With r²SCAN+rVV10, we obtain for a surface Hf atom (bonded to 6 O, and to N of the adsorbate; 1.8 Å below the adsorbate-free surface's top heavy atom; one of 2 alike) beside the adsorbed product of the step O-H* + Sn(NMe2)4 → O-Sn(NMe2)3* + HNMe2 on hydroxylated monoclinic HfO2(-111), with 2.3 terminal OH and 2.3 bridging OH per nm² (coverage 0.76 per nm²) (remark: the product may have lower forms) a shortest bond length Hf-O of 2.07 Å, a longest bond length Hf-O of 2.28 Å and a bond length Hf-N (to the adsorbate) of 2.45 Å.